According to DFT (r2SCAN), F on O's site next to interstitial H in MgO (Fm-3m) (charge 0, C3v symmetry) has a mean distance from H to 3 Mg neighbours (for the defect's H) of 1.763 Å, a bond length F-H (at the defect) of 1.892 Å and a net spin moment of 0 μB.